Simulation summary

PET-MAD (a learned potential) run on interfacial Sb in -1.2%-strained Si(110)/SiO2 (hop path Si⁰→Si³⁺→O, model A, entry #43: r(Si–Si) = 2.37 Å, θ(Si–O–Si) = 145°) finished: energy change ΔE of the diffusion jump = 0.953 eV, migration energy = 1.44 eV
kinetic Monte Carlo on the mean of r2SCAN and BEEF-vdW run on oxygen on W(110), after 10 L of O2 at 250 K finished: O adatom coverage = 0.74 ML
PET-MAD (a learned potential) run on a Σ5(210) grain boundary in Cu with S in hole 1, in a 2-fold cell finished: segregation energy per point defect = -0.799 eV, GB expansion eGB = 0.784 Å
a tunnelling model on r2SCAN (VASP, relaxed) run on substitutional As on Si site 1 of plane 5, with 4 Si nearest neighbors, in wide sample 1 of an amorphous Ti0.50Si0.50 contact to Si finished: log10 of the specific contact resistivity in Ω·cm² = -9.51
PET-MAD (a learned potential) run on chemisorbed O on 1 ML Pt/Ru(0001) after dosing 3 L of O2 at 400 K finished: E_ads of the last O atoms = -0.785 eV, mean Ead of atomic oxygen = -1.26 eV
PET-MAD (a learned potential) run on oxygen on a monolayer of Pt on Ag on Ta(110) at +3.4% strain finished: oxygen adsorption energy (θ = 1/4 ML) = -3.12 eV, incremental adsorption energy of O from 1/4 to 1/2 ML coverage = -2.23 eV, ΔE_ads(O, 1/2 → 1 ML) = -0.621 eV, surface-normal vibrational wavenumber of O at 1/4 ML = 287 cm⁻¹
a tunnelling model on HSE06 + SOC run on B for Ge in plane 1 (site 6, with 1 Ti, 1 Ge and 2 Si as neighbours) at a contact of amorphous Ti0.50(Si,Ge)0.50 on Si0.5Ge0.5, wide sample 6 finished: log10 of the specific contact resistivity in Ω·cm² = -9.02
DFT-r2SCAN run on sample 4 of the junction between Si0.5Ge0.5 and amorphous Ti0.33(Si,Ge)0.67 with Al in place of Ge (atomic layer 3, site 4, first coordination shell: 1 Ti, 1 Ge, 3 Si) finished: extra volume due to the impurity atom = 1.37 Å³, energy retained once the dopant has been removed = 0.00049 eV, unsigned residual change in volume following dopant removal = 0.13 Å³
r2SCAN (CP2K, on a learned potential's structure) run on 3-fold supercell of the copper Σ3(111) grain boundary containing an open-site vacancy and interstitial oxygen at position 3 finished: grain boundary specific resistivity = 3.057 fΩ m²
r2SCAN (VASP, on a learned potential's structure, mesh ang: 32) run on Cu Σ5(310) GB with S_i (site 1) + O_i (site 2) finished: segregation energy per point defect = -1.31 eV, interfacial energy of the grain boundary = -1.12 J m⁻²
PET-MAD (a learned potential) run on O–Si⁴⁺–O hop of Na in a-SiO2 (model D, site 18, θ(Si–O–Si) = 116°, 148°) finished: E_form vs. the atom in crystalline Si = -4.25 eV, energy change ΔE of the diffusion jump = 1.65 eV
CCSD(T) (Psi4, basis: jun-cc-pV(T+d)Z) run on insertion of GaH into the H3CH2Si–SH bond finished: BE of the complex = 22.56 kJ/mol, barrier to insertion = 64.78 kJ/mol, energy of reaction = -109.71 kJ/mol
PET-MAD (a learned potential) run on O/Al(111) (ε = +10.5%) finished: oxygen adsorption energy (θ = 1/4 ML) = -5.30 eV, incremental adsorption energy of O from 1/4 to 1/2 ML coverage = -5.74 eV, ΔE_ads(O, 1/2 → 1 ML) = -6.41 eV, surface-normal vibrational wavenumber of O at 1/4 ML = 344 cm⁻¹
PET-OMATPES (a learned potential) run on Σ5(210) symmetric tilt grain boundary in Co with B on the large-volume substitutional site finished: segregation energy per point defect = -2.44 eV, interfacial energy of the grain boundary = -1.33 J m⁻², GB expansion eGB = 0.445 Å
HSE06 + SOC run on substitutional Ga at the Ge site with 4 Ti and 2 Si neighbours (site 3) in the amorphous layer of the a-Ti0.33(Si,Ge)0.67/Si0.5Ge0.5 contact (sample 3) finished: dopant segregation energy referenced to the bulk = -0.464 eV, n-SBH change = 0.135 eV
a tunnelling model on r2SCAN (VASP, relaxed) run on a-Ti0.50Si0.50/Si interface model 14 with In_Si in plane 3 (site 4, 4 Si in the first shell) finished: log10 of the specific contact resistivity in Ω·cm² = -8.98